the gas-phase reaction BiMe3 + NH3 → BiMe2(NH2) + CH4 by PBE0-D3(BJ) (remark: not checked against measurements; the barrier from the reactants' complex may be much higher) => H_TS − ΣH(separated reactants) at 298 K, one step 165.0 kJ mol⁻¹, entropy of the transition state relative to the separated reactants at 298 K and 1 bar, single step -134 J/(mol K)
β-Si3N4 (0001) with surface densities of 6.0 nm⁻² for NH2 and 6.0 nm⁻² for NH, surface N atom (bonded to 2 H and Si, and to Hf of the adsorbate; donating an H bond to Cl, donating an H bond to N; level with the adsorbate-free surface's top heavy atom; one of 3 alike) beside the adsorbed product of the step N-HfCl3* + NH3 → N-HfCl2(NH2)* + HCl (earlier: HfCl4 binds at N-H and loses Cl as HCl), adsorbate coverage of 0.67 per nm² by PBEsol ΔSCF on r2SCAN+rVV10 geometries (remark: its lab check passed, but had no case like this; the product may have lower forms) => N 1s XPS peak position on a binding-energy scale zeroed at the adsorbate-free surface's vacuum level and calibrated with one measured line 402.13 eV, N 1s binding energy shift relative to the substrate peak 1.58 eV
aqueous-phase ligand exchange [Sn(H2O)5]²⁺ + C6H5O7³⁻ → [Sn(C6H5O7)(H2O)]⁻ + 4 H2O, ligand, in any protonation state: citrate by ωB97M-V/SMD//B3LYP-D4 with 12 explicit outer waters (remark: this method missed its lab check; the method's mean absolute error on like measurements is 1.8 log units) => binding constant expressed as log10 K at 25 °C 10.6, standard reaction Gibbs energy at 25 °C -60.3 kJ mol⁻¹
acetylacetonate species AlH2(acac) adsorbed on the (111) face of rhodium, acac: acetylacetonate by r2SCAN+rVV10//rev-vdW-DF2 (remark: the same calculation in rev-vdW-DF2 missed its lab check on binding energies; some starts fell apart, so it may be short-lived; the slab's lower magnetic state isn't used) => harmonic free energy of adsorption at 10 Pa and 200 °C -1.93 eV, harmonic free energy of adsorption at 10 Pa and 300 °C -1.62 eV, harmonic free energy of adsorption at 10 Pa and 400 °C -1.32 eV
CH2CH* → CH2* + CH* on Si-terminated tetragonal MoSi2(112) by r2SCAN+rVV10//rev-vdW-DF2 (remark: the same calculation in rev-vdW-DF2 missed its lab check; the surface itself rearranges) => intrinsic activation energy of the surface step, from the adsorbed reactant 0.62 eV
zircon-type ZrSiO4, Zn dopant on a Zr site (ZnZr) by r2SCAN with HSE06 band edges + a polaron self-interaction correction (remark: a charge may not be stable; such peaks were too low in GaN) => PL peak position for radiative electron capture by the -1 charge state 3.83 eV
a-In–Ga–Zn–O with cation ratio In:Ga:Zn = 5:1:6, O atom (bonded to 3 In and 1 Zn; 2.63 Å from the defect) at interstitial H (charge -1; as H on metal; nearest metals In at 1.8 Å, Zn at 2.2 Å, Zn at 2.5 Å, Zn at 3.2 Å and In at 3.3 Å) by HSE06 on r2SCAN geometries (remark: such values missed their lab check; a learned potential made the glass; usually not the lowest form at this charge) => nuclear quadrupole coupling constant C_Q of ¹⁷O -2.52 MHz
bare Cu(111), reaction Ru(tmm)(CO)3 → Ru(tmm)(CO)2* + CO* (Ru(tmm)(CO)3 = tricarbonyl(trimethylenemethane)ruthenium) at a full inhibitor layer of methanethiol (bound by MeSH → CH3S* + ½ H2; 6.1 per nm²), less one molecule per cell,, 1.48 nm² cell, gas at 10 Pa by transition-state theory on rev-vdW-DF2//r2SCAN+rVV10 (remark: not checked against measurements; a spectator ligand has slipped on or left its metal; an unconfirmed saddle; the inhibitors move aside, over an unknown barrier; the top may be a constrained point on the way into the layer; with estimated vibrations) => log10 of the surface reaction rate constant relative to the adsorbed state, k in s⁻¹, T = 250 °C -5.2
RP-phase Sr4Ti3O10 co-doped with 2 La at the Sr site and 2 Al at the Ti site per 2 f.u., lowest arrangement found, stress-free, space group P1, the ideal Ruddlesden-Popper cell's axes a ≤ b, single domain at 0 K and fixed strain by DFT (PBEsol) (remark: the same calculation in r2SCAN+rVV10 missed its lab check; functionals disagree on whether it's polar; the cell is polar, so this may be a frozen ferroelectric's response) => orientationally averaged static dielectric constant 45.8, static dielectric constant along a 56.2, static dielectric constant along b 56.3, static relative permittivity along the c axis 25.0
an isolated pair of neutral Hg atoms, lowest electronic state found, classical scattering by the repulsive part of the potential, by centre-of-mass energy by scalar-relativistic r2SCAN (remark: not checked against measurements) => cross section for momentum transfer at an energy of 100 eV 6.29 Å², cross section for momentum transfer at an energy of 300 eV 4.14 Å², cross section for momentum transfer at an energy of 1000 eV 2.42 Å², cross section for momentum transfer at an energy of 3000 eV 1.40 Å²
LuIrSn (No. 189), relaxed using the r2SCAN functional by LAK + Boltzmann transport with a constant mean free path (remark: the same calculation in r2SCAN missed its lab check; so anisotropic that a polycrystal's value can lie far from the mean) => Hall carrier density at 295 K from the absolute value of the average Hall coefficient 1.52 ×10²² cm⁻³, carrier Hall mobility normalised to a mean free path of 1 nm at 295 K 2.46 cm² V⁻¹ s⁻¹
Ru(Me-amd)2 adsorbed on Ru/Si-terminated CsCl-type RuSi(110), Me-amd: N,N'-dimethylacetamidinate by RPBE//rev-vdW-DF2 (remark: the same calculation in rev-vdW-DF2 missed its lab check) => formation energy relative to Ru(s), CH4(g), NH3(g) and H2(g) 11.64 eV
gas-phase dissociation MoCp(NH2)2 → Mo(NH2)2 + Cp by ωB97M-V//ωB97X-D3(BJ) (remark: not checked against measurements; a ground state's spin is unsure) => bond dissociation energy at 0 K 3.45 eV
hydroxylated wurtzite ZnO(0001), with 5.6 bridging OH per nm², reaction O-H* + Sn(tBu)(NMe2)3 → O-Sn(tBu)(NMe2)2* + HNMe2 (first ligand exchange), 1.08 nm² cell by transition-state theory on HSE06-D3(BJ)//r2SCAN+rVV10 (remark: r2SCAN+rVV10 missed its lab check on barriers; the polar slab has an unscreened field) => log10 k_ads→TS (k in s⁻¹) at 100 °C 11.7, log10 k_ads→TS (k in s⁻¹) at 200 °C 12.0, log10 k_ads→TS (k in s⁻¹) at 300 °C 12.1, log10 k_ads→TS (k in s⁻¹) at 400 °C 12.2
BPSG with an atomic ratio B:P:Si = 3:2:14 (modeled as Si28B6P4O75), reaction Si-O + H2 → Si-H + H-O of one molecule with one Si-O bond, site selected as typical, Si–O distance 1.62 Å, first shell of 4 O for the attacked Si and 2 Si for the leaving O, Si–O–Si = 143° by PBE0-D3(BJ) on r2SCAN+rVV10 geometries (remark: barely checked against measurements; the glass is a bond-switching model; probably about 0.2 eV too low, to judge by coupled cluster on molecules; a higher saddle may lie on the way) => transition state energy E_TS (referenced to the free gas and pristine glass) 2.64 eV, E_a (from the molecule's lowest state next to the bond) 2.65 eV
scandium trialuminide (No. 221), scandium atoms randomly occupying aluminum lattice sites, 8% of Al sites, equivalent to 5.8 per 100 total lattice sites by LDA on PBEsol geometries => electronic density of states at the Fermi energy, N(E_F) 0.49 states/(eV atom)
a-In–Ga–Zn–O with cation ratio In:Ga:Zn = 2:1:3, O atom (bonded to 2 In and 2 Zn; 3.11 Å from the defect) at interstitial H (charge -1; as a hydroxyl; nearest metals In at 2.5 Å, Zn at 2.7 Å, In at 2.8 Å, In at 2.8 Å and In at 3.1 Å) by r2SCAN meta-GGA (remark: not checked against measurements; a learned potential made the glass; it may ionize in a larger cell; metals trap two of the electrons, and in HSE06 such forms are almost never as stable as charge +1; includes a lasting rearrangement of the glass; without the cell's charged background, about 0.2 eV higher per unit of positive charge; with the core hole its sign may differ) => O 1s binding energy shift in the initial-state approximation, relative to the O mean in the pristine film -0.25 eV, initial-state O 1s core-level binding energy shift relative to the same atom in the defect-free structure -0.03 eV
single hafnium adatom on suspended monolayer MoSe2 (1H polytype) without defects by r2SCAN+rVV10 (remark: this method missed its lab check; the top is a crossing of two electronic states; a lower path may be missing; the highest hop lies on one face, not in the crossing) => E_TS (through-sheet penetration, free atom = 0) -2.01 eV, formation energy of the pass-through transition state, referenced to bulk Hf 4.67 eV
aqueous cleavage of the Si-O bond of SiF3-OSO2OH (a cluster model of SiO2 in sulfuric acid) by water (helped by H3PO4), microsolvated by 3 extra waters, 1 mol/L etchant, associative route by PBE0-D3(BJ)/SMD//B3LYP-D4 (remark: this method missed its lab check) => ΔG of the reactant complex vs. separated reactants (25 °C) -53.3 kJ mol⁻¹, activation free energy from the separated reactants to the first transition state (Si–O bond formation) at 25 °C -35.3 kJ mol⁻¹, ΔG for forming the first intermediate, an adduct, from the separate reactants at 25 °C -59.6 kJ mol⁻¹, ΔG(separated reactants → transition state 2) for forming the Si–O bond at 25 °C -28.3 kJ mol⁻¹, ΔG of the second intermediate vs. separated reactants (adduct, 25 °C) -59.7 kJ mol⁻¹, Gibbs free energy change for forming the third intermediate (adduct) from the isolated reactants at 25 °C -46.0 kJ mol⁻¹
clean (110) facet of W, (dimethylamino)dimethyl(octyl)silane adsorbed, surface cell area 1.48 nm² by rev-vdW-DF2//r2SCAN+rVV10 (remark: this method missed its lab check on desorption; crowded by its periodic images) => adsorption energy for molecular (undissociated) adsorption, negative if favourable -1.90 eV
Al4Ca (I4/mmm) by PBEsol + Boltzmann transport (remark: the same calculation in r2SCAN missed its lab check) => ρ_a(673 K), phonon-limited 42.8 uOhm cm, electron-phonon resistivity at 673 K along [001] 90.0 uOhm cm, direction-averaged phonon-limited resistivity at 673 K 51.8 uOhm cm
a-In–Ga–Zn–O with cation ratio In:Ga:Zn = 2:3:1, Zn atom (bonded to 5 O at 1.92 to 2.33 Å), quenched structure 2, no defects by LAK on r2SCAN geometries (remark: such values missed their lab check; a learned potential made the glass) => QCC C_Q for Zn-67 28.1 MHz
Co(CO)3⁺ + CO + 2e⁻ channel in electron ionization of gas-phase Co(CO)4 by B2GP-PLYP-D3(BJ)//ωB97X-D3(BJ) (remark: not checked against measurements; spin-contaminated) => thermochemical onset at 0 K 8.74 eV
Ag_Cu in a-Cu50Ta50, averaged over sites by RPBE on r2SCAN geometries (remark: not checked against measurements; a learned potential made the glass; only 2 sites gave a value; sites were chosen for an easy hop of the host's atom) => attractive interaction energy with a neighbouring Cu vacancy (negative if repulsive) 0.16 eV, barrier to jump into a neighbouring Cu vacancy 0.40 eV